Calculated properties

When the reaction Si-CH3 + CH3OH → Si-OCH3 + CH4 of one molecule with one Si-CH3 bond in hydrogenated amorphous silicon carbonitride (SiCN:H) with 39% H (modelled as Si36N22C28H54) (at one 1.87 Å bond picked as typical, with the attacked Si bonded to 1 N and 3 C, and the leaving C to 3 H and 1 Si at angles of 111°, 111° and 112° to the bond) is calculated with rev-vdW-DF2 on r²SCAN+rVV10 geometries (remark: barely checked against measurements; the glass is a bond-switching model; probably about 0.2 eV too low, to judge by coupled cluster on molecules), the E$_{TS}$ (vs. free gas + empty glass) is 1.71 eV and the activation energy relative to the molecule's lowest-energy state next to the bond is 2.25 eV.
We ran PBEsol ΔSCF on r²SCAN+rVV10 geometries on a surface Hf atom (bonded to 6 O, and to Cl of the adsorbate; 1.7 Å below the adsorbate-free surface's top heavy atom) beside the adsorbed product of the step O-H* + O-HfCl3* → (O)2HfCl2* + HCl (earlier: HfCl4 binds at O-H and loses Cl as HCl) on hydroxylated monoclinic HfO$_{2}$(-111) surface (2.3 terminal OH/nm², 2.3 bridging OH/nm²) (adsorbed at a surface density of 0.76 × 10¹⁴ per cm²) (remark: its lab check passed, but had no case like this; its calibration, in a metal, may not carry over; the product may have lower forms; less sure for a transition metal in a compound) and found that its Hf 4f7/2 core-level binding energy (CLBE, from the surface's pre-adsorption vacuum level, aligned to one measured peak) is 21.30 eV.
We ran ωB97X-D3(BJ) on gaseous Fe(CO)(NO)2 (name: carbonyldinitrosyliron) and found that its Hirshfeld charge on Fe is 0.26 e, its Hirshfeld charge on the CO ligand is 0.07 e and its Hirshfeld charge on each nitrosyl ligand is -0.16 e.
When a Zn atom (bonded to 5 O; 3.64 Å from the defect) at interstitial H (charge -1; as a hydroxyl; nearest metals Zn at 2.4 Å, Zn at 2.5 Å, Ga at 2.5 Å, Ga at 2.5 Å and In at 2.8 Å) in InGaZnO$_{4}$ in the amorphous state is calculated with r2SCAN meta-GGA (remark: not checked against measurements; a learned potential made the glass; metals trap two of the electrons, and in HSE06 such forms are almost never as stable as charge +1; without the cell's charged background, about 0.2 eV higher per unit of positive charge; with the core hole its sign may differ), the initial-state Zn 1s binding energy relative to the average for zinc in the defect-free film is 0.02 eV and the Zn 1s binding energy shift in the initial-state approximation, relative to the same atom without the defect is 0.17 eV.
When Cl(ads) on HfN(100), Hf/N-terminated is calculated with r²SCAN+rVV10//rev-vdW-DF2 (remark: the same calculation in rev-vdW-DF2 missed its lab check; the program warned about an electronic state), the adsorption energy E$_{ads}$ (negative = bound) is -5.07 eV and the reaction energy of formation from gaseous HCl and gaseous H$_{2}$ is -2.81 eV.
When a self-supporting film (orientation (11-20), thickness 0.27 nm) of ruthenium (P6$_{3}$/mmc, hexagonal) (2 ML thick) is calculated with RPBE on rescaled r²SCAN geometries (remark: not checked against measurements), the energy ΔE above the bulk crystalline phase (T = 0 K) is 1.644 eV atom⁻¹ and the surface excess energy based on nominal area at 0 K is 2.58 J m-2.
We ran PBEsol on r²SCAN geometries on Ru impurity in tungsten carbide (P-6m2, hexagonal) (Δμ$_{i}$ ≤ 0 and vacancy E$_{f}$ ≥ 0 as the only bounds on the rich limits, no limits from other compounds) (remark: the same calculation in r2SCAN missed its lab check) and found that its equilibrium activation energy Q for diffusion via W vacancies in the W-rich limit, measured from its lowest-energy site is 10.68 eV and its activation energy for W-vacancy-mediated diffusion at equilibrium under C-rich conditions, referenced to the most stable site is 10.19 eV.
When a Ga atom (in C4H10Ga; bonded to 2 C, and to Co and Si of the surface) of reacted GaEt3 (split into C4H10Ga (on Co and Si) and C2H5 (on Si)) on bare CoSi2(111), ending in a Si-Co-Si trilayer (coverage 0.91 per nm²) is calculated with PBEsol ΔSCF on r²SCAN+rVV10 geometries (remark: its lab check passed, but had no case like this; its calibration, in a metal, may not carry over; other products may be lower), the Ga 2p3/2 BE (vs. E$_{F}$, one-point calibration to experiment) is 1115.86 eV.
When gaseous Y(MeCp)3 (name: tris(methylcyclopentadienyl)yttrium) is calculated with r²SCAN-D4//ωB97X-D3(BJ) (remark: not checked against measurements; more diffuse functions might bind the anion more), the adiabatic EA is 0.42 eV and the VDE of the anion is 0.39 eV.
We ran RPBE on rescaled r²SCAN geometries on F at an interstitial site in ruthenium aluminide (Pm-3m, cubic) (energetically preferred site, F with 2 Al and 2 Ru neighbors, referenced to F$_{2}$ gas) (remark: not checked against measurements) and found that its heat of solution without zero-point correction is 1.35 eV and its solution energy with zero-point vibrational energy (ZPVE) evaluated at the r2SCAN level is 1.38 eV.
We ran DFT (PBEsol) on the layered Ruddlesden-Popper perovskite Ca$_{3}$Ti$_{2}$O$_{7}$ (stress-free crystal, space group 36 (Cmc21), undistorted RP cell directions, a no longer than b) and found that its cell parameter a is 3.827 Å, its cell parameter along the b axis is 3.827 Å, its length of lattice vector c is 19.256 Å and its cell volume divided by the number of formula units is 140.99 Å³.
We ran transition-state theory on optB88-vdW//r²SCAN+rVV10 on the reaction C-H* + RuO4 → C-(RuO4·H)* at a full inhibitor layer of (dimethylamino)dimethyl(octyl)silane (bound by SiMe2(nOct)(NMe2) + H* → SiC10H23* + C2H7N; 0.7 per nm²) on methylated amorphous SiO$_{2}$ as a model for SiOCH, with 2.8 Si–CH$_{3}$ nm⁻² and 1.4 OH nm⁻² (at a gas pressure of 10 Pa, in a 1.45 nm² simulation cell) (remark: not checked against measurements; an unconfirmed saddle; one patch of a glass that a learned potential made; the slab may have a lower form; with estimated vibrations) and found that its decadic logarithm of the rate coefficient in s⁻¹ for reaction out of the adsorbed state at 250 °C is 1.2.
We ran transition-state theory on ωB97M(2)//ωB97M-V on the gas-phase reaction Ru(hfac)2(CO)2 + H2 → RuH(hfac)(CO)2 + Hhfac (hfac: hexafluoroacetylacetonato) (remark: not checked against measurements; the saddle lies below the separated products; oxidative addition wasn't searched) and found that its log10 of the pseudo-first-order rate coefficient (s⁻¹) at 200 °C under 100 Pa of the co-reactant is -4.9, its log10 of the pseudo-first-order rate coefficient (s⁻¹) at 300 °C under 100 Pa of the co-reactant is -3.4 and its log10 of the pseudo-first-order rate coefficient (s⁻¹) at 400 °C under 100 Pa of the co-reactant is -2.4.
We ran r²SCAN+rVV10 on a cluster of 4 W atoms on adsorbate-free Si(100) in the p(2×2) buckled-dimer reconstruction (best structure from the search, no reaction with the substrate) (remark: this method missed its lab check; an atom lies within the surface; a much lower form may have been missed; rests on an intact structure that is metastable against reacting with the surface; the flat form isn't level) and found that its energy per atom relative to the bulk metal is 1.96 eV, its average binding energy per atom of the supported cluster, free-atom reference (positive = bound) is 6.40 eV and its reaction energy for dissociation into adsorbed fragments of 2 and 2 atoms is 1.53 eV.
We ran PBE0-D3(BJ) on gaseous SiMe3(NEt2) and found that its electric dipole moment is 0.32 D, its highest occupied molecular orbital eigenvalue, ε$_{HOMO}$ is -5.93 eV, its theoretical HOMO-LUMO energy gap is 5.69 eV, its ZPE is 656.9 kJ mol⁻¹, its S° at T = 298 K is 484 J/(mol K) and its harmonic IR peak position of the most intense band is 852 cm-1.
When a C atom (bonded to 3 H and N; one of 3 alike) of intact adsorbed NMe3 on adsorbate-free W(110) (adsorbed at a surface density of 0.88 × 10¹⁴ per cm²) is calculated with RPBE ΔSCF on r²SCAN+rVV10 geometries (remark: not checked against measurements), the core-level C 1s binding-energy shift (relative to C bonded to 3 H and N in gaseous NMe3, after adding the adsorbate-free surface's work function) is -0.87 eV.
We ran transition-state theory on rev-vdW-DF2//r²SCAN+rVV10 (no better than guessing on published processes) on the initial uptake of tricarbonyl(trimethylenemethane)ruthenium after the inhibitor acetylacetone (enol) (100 Pa; a layer with a one-molecule gap in each cell wherever it stays) on bare Ru(0001) compared with β-Si$_{3}$N$_{4}$(0001) terminated by 6.0 OH and 6.0 NH groups per nm² (gas-phase precursor at a pressure of 10 Pa) (remark: this method missed its lab check on sticking probabilities; first steps on ideal surfaces, not a film's selectivity; the slab has a lower form; this approach missed its lab check on selectivity; uptake on Ru(0001) is rough; uptake on hydroxylated Si3N4 may be too low) and found that its orders of magnitude in uptake-rate ratio, Ru(0001) over hydroxylated Si$_{3}$N$_{4}$, at 150 °C is 13.9.
When the gas-phase reaction InH2Me → InH2 + Me is calculated with PBE0-D3(BJ), the In-C bond length to the leaving ligand in the reactant is 2.153 Å, the Σ(Wiberg-Mayer bond orders) to the leaving ligand is 0.89, the compliance-based force constant of the bond that breaks is 194 N/m, the net charge on the dissociating ligand in the undissociated reactant from Bader analysis is -0.39 e and the non-ZPE-corrected dissociation energy to fragments in their unrelaxed geometries is 310 kJ mol⁻¹.
When gaseous BHF (name: fluorohydridoboron) is calculated with ωB97X-D3(BJ), the B–H interatomic distance is 1.207 Å, the B–F interatomic distance is 1.308 Å and the F–B–H valence angle is 121 deg.
We ran r²SCAN+SOC on CaCu5-type SrPt$_{5}$ (r2SCAN lattice parameters and atomic positions) and found that its average Fermi velocity is 5.30 ×10⁵ m/s.
When the gas-phase dissociative ionization e⁻ + ZrCl3(OMe) → ZrCl3 + OCH3⁺ (rearranged) + 2 e⁻ is calculated with r²SCAN-D4//ωB97X-D3(BJ) (remark: not checked against measurements), the thermochemical threshold at 0 K is 12.27 eV.
When the bound vacancy–fluorine pair in cobalt (Fm-3m, cubic) (FM state, F 9-fold coordinated to Co) is calculated with RPBE, the d$_{min}$(F-Co) is 2.14 Å and the distance from F to the nearest ideal Co lattice site (vacant) is 0.58 Å.
We ran ωB97M-V//r²SCAN+rVV10 on HF/freestanding 1L-MoS$_{2}$ with V_S in the top S plane at a concentration of 1 per 16 sites of that plane (molecularly adsorbed at 0.72 per nm²) (remark: not checked against measurements) and found that its adsorption energy (negative if bound) is -0.25 eV.
When a Zn atom (bonded to 4 O at 1.88 to 2.17 Å) in amorphous In-Ga-Zn-O (In:Ga:Zn = 1:1:2) (defect-free quenched configuration #3) is calculated with r²SCAN with semicore states (remark: such values missed their lab check; a learned potential made the glass), the C_Q (e²qQ/h) of ⁶⁷Zn is 31.4 MHz.